Computed values

According to r2SCAN, Sc8As3Te4S (R-3m) has a Sc-3d N(EF) per eV per Sc atom of 0.75, an As-4s N(EF) per eV per As atom of 0.004, an As-4p N(EF) per eV per As atom of 0.049, a Te-5s N(EF) per eV per Te atom of 0.005, a Te-5p N(EF) per eV per Te atom of 0.072 and a S-3p N(EF) per eV per S atom of 0.032.